r2SCAN+rVV10 run on amorphous SiO2 with 4.1 OH per 100 Å² of surface, reaction O-H* + Ni(dmap)2 → O-Ni(dmap)* + Hdmap (Ni(dmap)2 = bis(1-dimethylamino-2-propoxo)nickel), 1.45 nm² cell (remark: one patch of a glass that a learned potential made; the slab has a lower form) finished: Ni–O bond length of the newly formed bond in the product = 1.79 angstrom
transition-state theory on optB88-vdW//r2SCAN+rVV10 run on bare TiN(100), reaction Mo(cht)(CO)3 → C10H7MoO3* + H* (by C-H scission, on the surface's metal atoms; Mo(cht)(CO)3 = tricarbonyl(cycloheptatriene)molybdenum) at a full inhibitor layer of pyridine (bound by pyridine → C5H4N* + ½ H2; 4.5 per nm²), 1.78 nm² cell, gas at 10 Pa (remark: not checked against measurements; a higher saddle may lie on the way; with estimated vibrations) finished: log10 of the fraction of impinging molecules that react at 250 °C = -31.3
rev-vdW-DF2//r2SCAN+rVV10 run on hydroxylated (-111) surface of monoclinic HfO2 with terminal and bridging OH coverages of 2.3 and 2.3 nm⁻², respectively, reaction O-H* + HfCl4 → O-HfCl3* + HCl at a full inhibitor layer of butanethiol (bound by BuSH + OH* → C4H9S* + H2O; 3.8 per nm²), less one molecule per cell,, 1.31 nm² cell (remark: not checked against measurements) finished: reaction energy to the adsorbed products, relative to the separated reactants = -1.05 eV, net reaction energy with reactants and products at infinite separation = -0.71 eV
transition-state theory on rev-vdW-DF2//r2SCAN+rVV10 run on bare molybdenum(110), H2 adsorbed on a full inhibitor layer of trimethylamine (bound by NMe3 → C3H8N* + ½ H2; 3.3 per nm²), 1.54 nm² cell (remark: r2SCAN+rVV10 missed its lab check on layers' densities and losses) finished: Arrhenius activation energy of molecular desorption at 250 °C = 0.02 eV, log10 of the first-order rate constant for molecular desorption in s⁻¹ at 150 °C = 12.8, log10 of the first-order rate constant for molecular desorption in s⁻¹ at 250 °C = 12.8, log10 of the first-order rate constant for molecular desorption in s⁻¹ at 350 °C = 12.8, log10 of the first-order rate constant for molecular desorption in s⁻¹ at 450 °C = 12.8
ωB97M-V//r2SCAN+rVV10 run on hydroxylated m-ZrO2(-111), bridging OH coverage 4.5 nm⁻², reaction Ru(C6H6)(chd) → Ru(C6H6)* + chd (Ru(C6H6)(chd) = (benzene)(1,3-cyclohexadiene)ruthenium), 1.33 nm² cell (remark: r2SCAN+rVV10 missed its lab check on barriers; a lower path may exist) finished: Ea from the adsorbed state = 2.18 eV, ΔETS (vs. separated reactants) = 1.06 eV
optB88-vdW//r2SCAN+rVV10 run on amorphous Si3N4 with 4.3 NH2 and 4.3 NH per nm², reaction N-H* + HfCl4 → N-HfCl3* + HCl at a full inhibitor layer of (3-aminopropyl)triethoxysilane (bound by APTES → SiC9H22NO3* + H*; 1.7 per nm²), 1.16 nm² cell (remark: not checked against measurements; its edge-sharing tetrahedra may be unusually reactive; one patch of a glass that a learned potential made; other bonds change too; the reference layer relaxed to a lower form; the slab has a lower form) finished: reaction energy to the adsorbed products, relative to the separated reactants = -0.97 eV, net reaction energy with reactants and products at infinite separation = -0.11 eV
transition-state theory on HSE06-D3(BJ)//r2SCAN+rVV10 run on amorphous MoO3 with 4.1 OH per nm² (a model of molybdenum's native oxide), reaction O-H* + Ru(tmm)(CO)3 → O-Ru(CO)3(tmm·H)* (Ru(tmm)(CO)3 = tricarbonyl(trimethylenemethane)ruthenium) at a full inhibitor layer of aniline (bound by aniline + OH* → C6H6N* + H2O; 2.7 per nm²), less one molecule per cell,, 1.46 nm² cell, gas at 10 Pa (remark: not checked against measurements; a structure isn't fully relaxed; from a constrained structure, not a true saddle; one patch of a glass that a learned potential made; the product can fall back, so it assumes a further step that takes 1 s; with estimated vibrations) finished: log10 of the net rate per site in s⁻¹ at 150 °C, for this reaction in the absence of competing ones = -9.1, log10 of the net rate per site in s⁻¹ at 250 °C, for this reaction in the absence of competing ones = -9.9, log10 of the net rate per site in s⁻¹ at 350 °C, for this reaction in the absence of competing ones = -10.5
optB88-vdW//r2SCAN+rVV10 run on non-crystalline Al2O3 with an areal fluorine density of 7.2 atoms nm⁻², reaction Hf(NEtMe)4 → Hf(NEtMe)3* + NEtMe* (Hf(NEtMe)4 = tetrakis(ethylmethylamido)hafnium), 2.22 nm² cell (remark: r2SCAN+rVV10 missed its lab check on barriers; one patch of a glass that a learned potential made; the slab has a lower form) finished: ΔETS (vs. separated reactants) = -2.31 eV
transition-state theory on r2SCAN+rVV10 run on bare ruthenium(0001), reaction RuO4 → RuO4* (between the inhibitors) at a full inhibitor layer of butanoic acid (bound by nPrCOOH → C4H7O2* + ½ H2; 6.3 per nm²), less one molecule per cell,, 1.57 nm² cell, gas at 10 Pa (remark: not checked against measurements; from a constrained structure, not a true saddle; the adsorbed precursor is ionized, so this holds only at about one per cell; the inhibitors move aside, over an unknown barrier; the top may be a constrained point on the way into the layer; with estimated vibrations) finished: log10 of the forward prefactor in s⁻¹ at 250 °C, with the adsorbed state as the initial state = 12.1, log10(k/s⁻¹) from the adsorbed state at 250 °C = 6.4
transition-state theory on optB88-vdW//r2SCAN+rVV10 run on bare Cu(111), triethylaluminium adsorbed on a full inhibitor layer of aniline (bound by aniline → C6H6N* + ½ H2; 5.4 per nm²), less one molecule per cell,, 1.48 nm² cell (remark: not checked against measurements; with estimated vibrations) finished: Arrhenius activation energy of molecular desorption at 250 °C = 0.78 eV, log10 of the first-order rate constant for molecular desorption in s⁻¹ at 150 °C = 8.2, log10 of the first-order rate constant for molecular desorption in s⁻¹ at 250 °C = 10.0, log10 of the first-order rate constant for molecular desorption in s⁻¹ at 350 °C = 11.2
optB88-vdW//r2SCAN+rVV10 run on disordered RuO2 layer on Ru(0001), with 3.8 OH per nm² (a model of ruthenium's native oxide), reaction O-H* + Hf(NEtMe)4 → O-Hf(NEtMe)3* + HNEtMe (Hf(NEtMe)4 = tetrakis(ethylmethylamido)hafnium), 1.57 nm² cell (remark: r2SCAN+rVV10 missed its lab check on barriers; a lower path may exist; a lower, reacted state exists; a structure isn't fully relaxed; includes a change of the surface's moments; includes a rearrangement of the surface; its electronic state is in doubt; one patch of a glass that a learned potential made) finished: Ea from the adsorbed state = -0.11 eV
transition-state theory on rev-vdW-DF2//r2SCAN+rVV10 run on W(110), with half a layer of O in threefold hollows (2×1), reaction Ru(EtCp)2 → C14H17Ru* + H* (by C-H scission, with the H going to the surface's O; Ru(EtCp)2 = bis(ethylcyclopentadienyl)ruthenium), 1.13 nm² cell, gas at 10 Pa (remark: this method missed its lab check on sticking probabilities; with estimated vibrations) finished: log10(k/s⁻¹) from the adsorbed state at 250 °C = 9.3
transition-state theory on optB88-vdW//r2SCAN+rVV10 run on bare rhodium(111), HfCl4 adsorbed on a full inhibitor layer of aniline (bound by aniline → C6H6N* + ½ H2; 3.0 per nm²), 0.99 nm² cell, gas at 10 Pa (remark: not checked against measurements; its electronic state is in doubt; r2SCAN+rVV10's magnetism here may be an artefact; with estimated vibrations) finished: lg θeq for molecular adsorption at 250 °C, with no reactions considered = -2.0
r2SCAN+rVV10 run on bare platinum(111), tetrakis(dimethylamido)hafnium adsorbed on a full inhibitor layer of pyridine (bound by pyridine → C5H4N* + ½ H2; 4.2 per nm²), 1.67 nm² cell finished: d_min(Hf_molecule–H_inhibitor) = 3.09 angstrom, z(Hf, precursor) − z(top heavy atom, undisturbed layer) = 3.5 angstrom, q_Bader of the adsorbed molecule = 0.02 e
transition-state theory on r2SCAN+rVV10 run on Si0.5Ge0.5(100), with OH on each dimer's Si and H on its Ge, on alternate sides of the row, reaction MoO2Cl2 → MoOCl2(H)* + O* (in which the surface's Si-Ge bond parts, with what it took from the surface in brackets, with further changes of bonds), 1.22 nm² cell, gas at 10 Pa (remark: this method missed its lab check on sticking probabilities; a lower, reacted state exists; one random arrangement of the alloy; other bonds change too; the product can fall back, so it assumes a further step that takes 1 s; with estimated vibrations) finished: log10 of the net rate per site in s⁻¹ at 150 °C, for this reaction in the absence of competing ones = -2.6, log10 of the net rate per site in s⁻¹ at 250 °C, for this reaction in the absence of competing ones = -2.4, log10 of the net rate per site in s⁻¹ at 350 °C, for this reaction in the absence of competing ones = -2.3, log10 of the net rate per site in s⁻¹ at 450 °C, for this reaction in the absence of competing ones = -3.4
r2SCAN+rVV10 run on bare tantalum(110), reaction HfCl4 → HfCl3* + Cl* at a full inhibitor layer of aniline (bound by aniline → C6H6N* + ½ H2; 2.4 per nm²), 1.23 nm² cell (remark: not checked against measurements; an unconfirmed saddle) finished: ΔETS (vs. separated reactants) = -0.38 eV, Ea from the adsorbed state = 0.62 eV, transition-state energy difference between the inhibited and uninhibited surfaces (inhibited − uninhibited, each at its best site) = 3.05 eV
r2SCAN+rVV10 run on amorphous Ta2O5 at 4.7 OH·nm⁻² bearing the O-MoO2(acac)* species left when MoO2(acac)2 reacts with O-H* and gives off Hacac, reaction MoO2(acac)* + H2 → MoHO2* + Hacac, 1.27 nm² cell (remark: one patch of a glass that a learned potential made; the precursor's own reaction is doubtful; the reference surface relaxed to a lower form; the slab has a lower form) finished: dTS(H–O) of the bond formed in the reaction = 1.34 angstrom, dTS(Mo–H) of the bond formed in the reaction = 1.96 angstrom, H-H separation in the transition state, bond broken in the reaction = 0.91 angstrom, shorter of the two scissile molybdenum–oxygen bond distances at the transition state = 1.98 angstrom, longer of the two scissile Mo–O bond lengths in the TS geometry = 3.17 angstrom, TS imaginary frequency (lower bound) = 774 cm^-1
transition-state theory on ωB97M-V//r2SCAN+rVV10 run on amorphous TiO2 with 4.1 OH per 100 Å² of surface, TiCl4 adsorbed on a full inhibitor layer of (dimethylamino)trimethylsilane (bound by SiMe3(NMe2) + H* → SiC3H9* + C2H7N; 3.4 per nm²), 1.46 nm² cell, gas at 10 Pa (remark: not checked against measurements; one patch of a glass that a learned potential made; with estimated vibrations) finished: lg θeq for molecular adsorption at 250 °C, with no reactions considered = -2.1